Relaxed structures from a DFT study of one impact of a neutral 25 eV Xe atom on Si(100)-(2×1), with one F on each dimer atom; incident along the normal, aimed at a point 0.1 Å from the highest Si atom, on a line that passes 0.59 Å from F 1.5 Å above the top and 0.10 Å from Si at the top

They can include metastable forms, forms that only their symmetry keeps from distorting, and reference structures, such as a clean host or a free molecule. Many lattices were held, and may come from another functional. Learned potentials proposed many of the starting structures, and made any amorphous part.

A slab after an impact (16 F, 32 H and 144 Si atoms), relaxed in r2SCAN with the first 64 atoms held:
192
Lattice="10.8715 10.8715 0 -10.8715 10.8715 0 0 0 27.2" pbc="T T F"
H 0.805 0.805 2.004
H 1.912 1.912 2.004
H -1.914 3.522 2
H 3.523 3.523 2.004
H -0.804 4.632 2
H 4.63 4.63 2.004
H -4.63 6.241 2.004
H 0.804 6.24 2
H 6.241 6.241 2.004
H -3.523 7.348 2.004
H 1.914 7.35 2
H 7.348 7.348 2.004
H -7.35 8.957 2
H -1.912 8.959 2.004
H 3.522 8.957 2
H 8.959 8.959 2.004
H -6.24 10.068 2
H -0.806 10.066 2.004
H 4.632 10.068 2
H 10.066 10.066 2.004
H -4.632 11.675 2
H 0.805 11.677 2.004
H 6.24 11.675 2
H -3.522 12.786 2
H 1.912 12.784 2.004
H 7.35 12.786 2
H -1.914 14.393 2
H 3.523 14.395 2.004
H -0.804 15.503 2
H 4.63 15.502 2.004
H 0.804 17.111 2
H 1.914 18.221 2
Si 0 0 2.927
Si -2.718 2.718 2.927
Si 2.718 2.718 2.927
Si -5.436 5.436 2.927
Si 0 5.436 2.927
Si 5.436 5.436 2.927
Si -8.154 8.154 2.927
Si -2.718 8.154 2.927
Si 2.718 8.154 2.927
Si 8.154 8.154 2.927
Si -5.436 10.872 2.927
Si 0 10.872 2.927
Si 5.436 10.872 2.927
Si -2.718 13.589 2.927
Si 2.718 13.589 2.927
Si 0 16.307 2.927
Si -1.359 1.359 4.286
Si -4.077 4.077 4.286
Si 1.359 4.077 4.286
Si -6.795 6.795 4.286
Si -1.359 6.795 4.286
Si 4.077 6.795 4.286
Si -9.513 9.513 4.286
Si -4.077 9.513 4.286
Si 1.359 9.513 4.286
Si 6.795 9.513 4.286
Si -6.795 12.231 4.286
Si -1.359 12.231 4.286
Si 4.077 12.231 4.286
Si -4.077 14.948 4.286
Si 1.359 14.948 4.286
Si -1.359 17.666 4.286
Si -2.693 5.413 5.628
Si 0.021 8.13 5.629
Si -8.168 10.856 5.597
Si 2.709 10.873 5.641
Si -5.419 13.604 5.595
Si 5.435 13.598 5.639
Si -2.727 16.318 5.633
Si 2.71 16.314 5.649
Si -0.01 19.034 5.632
Si 0.019 2.702 5.651
Si 2.735 5.416 5.651
Si -5.437 8.186 5.676
Si 5.435 8.155 5.652
Si -2.751 10.875 5.673
Si 8.152 10.872 5.652
Si -0.009 13.599 5.65
Si -1.332 4.061 7.008
Si -4.063 6.758 6.968
Si 1.376 6.767 7.006
Si -1.321 9.504 6.966
Si 4.062 9.517 7
Si -6.832 9.586 7.027
Si -9.47 12.192 6.99
Si 1.347 12.225 7.004
Si 6.791 12.245 7
Si -4.147 12.272 7.023
Si -6.756 14.905 6.99
Si -1.372 14.985 6.995
Si 4.086 14.96 7.002
Si -4.07 17.662 7.016
Si 1.328 17.684 6.991
Si -1.354 20.379 7.012
Si -2.494 7.936 8.234
Si 5.415 10.892 8.343
Si -5.93 11.374 8.31
Si -7.811 13.248 8.294
Si -2.752 13.643 8.333
Si 2.727 13.584 8.337
Si 2.669 19.059 8.332
Si -2.723 2.738 8.364
Si 0.174 5.263 8.369
Si -5.422 5.453 8.373
Si 2.696 8.16 8.365
Si -10.857 10.869 8.364
Si -0.019 10.862 8.375
Si -5.434 16.291 8.367
Si -0.04 16.357 8.38
Si -2.697 19.009 8.387
F -3.367 8.811 9.31
Si -6.815 6.864 9.644
Si -1.423 12.264 9.646
Si 1.362 14.969 9.627
Si -1.336 1.385 9.685
Si 1.621 3.811 9.666
Si -1.198 6.644 9.721
Si 4.048 6.77 9.686
Si 6.78 9.521 9.657
Si 4.072 12.241 9.734
Si -4.08 4.087 9.762
Si 1.35 9.521 9.761
Si -4.03 15.004 9.771
Si 1.307 20.341 9.767
Si -1.37 17.688 9.852
Si -5.052 10.505 10.355
Si -0.01 13.611 10.932
Si 0.063 2.71 11.044
Si 2.718 5.372 11.036
Si 5.405 8.162 10.985
Si 8.144 10.896 10.978
Si 2.721 16.332 10.955
Si -2.724 5.485 11.113
Si -0.052 8.178 11.123
Si -5.678 8.331 11.068
Si 2.714 10.898 11.121
Si -2.882 11.141 11.096
Si 5.415 13.595 11.126
Si -2.738 16.334 11.233
Si -0.008 19.048 11.241
Si -8.442 10.676 11.434
Si -5.236 13.884 11.439
Si -6.521 11.964 11.509
Si -4.164 6.989 12.303
Si -1.528 9.64 12.339
Si -1.268 4.098 12.437
Si 1.331 6.7 12.431
Si 4.088 9.495 12.418
Si 6.814 12.211 12.416
Si 1.312 12.308 12.373
Si -1.28 14.892 12.436
Si 4.035 15.007 12.4
Si 6.674 6.878 12.499
Si 9.426 9.626 12.489
Si 1.446 17.607 12.467
Si 1.162 1.349 12.624
Si 4.078 4.274 12.616
Si -6.937 9.373 12.782
Si -3.934 12.396 12.814
Si -7.646 13.08 13.37
Si -5.819 5.891 13.572
Si -0.58 6.014 13.611
Si -3.267 8.719 13.609
Si 7.608 8.7 13.638
Si 5.898 10.406 13.625
Si -0.425 11.324 13.589
Si 2.22 14.102 13.598
Si 0.514 15.807 13.612
Si -2.338 2.353 13.654
Si 3.07 7.772 13.651
Si 4.838 6.118 13.807
Si -5.001 10.435 13.754
Si 10.178 11.448 13.806
Si -1.998 13.151 13.845
Si 3.229 18.313 13.845
F -7.33 12.776 14.917
F -5.17 5.433 14.974
F 0.127 10.729 14.98
F -2.878 8.316 15.118
F 2.568 8.282 15.093
F 2.575 13.709 15.118
F 8.021 13.715 15.1
F 0.138 16.176 15.133
F 7.973 8.341 15.164
F 5.537 10.768 15.152
F 5.234 5.796 15.331
F -5.291 10.673 15.321
F 10.459 11.016 15.331
F -2.049 13.699 15.355
F 2.827 18.358 15.398
